{"formula": "InGaZnO₄ (amorphous, quench rate = 270 K/ps)", "case": "In atom (bonded to 5 O; 3.43 Å from the defect) at an O vacancy holding two H (charge +2; as one H on metal and a hydroxyl; the missing O was bonded to 2 In and 2 Zn; nearest metals Zn at 1.7 Å, Zn at 1.9 Å, In at 2.9 Å, In at 3.4 Å and Ga at 3.5 Å)", "xc": "r2SCAN", "remark": "not checked against measurements; a learned potential made the glass; includes a lasting rearrangement of the glass; without the cell's charged background, about 0.2 eV higher per unit of positive charge; with the core hole its sign may differ", "initial-state In 1s core-level binding energy shift relative to the In average in the defect-free film [eV]": -0.34, "initial-state ΔBE(In 1s) vs. the same atom without the defect [eV]": -0.36}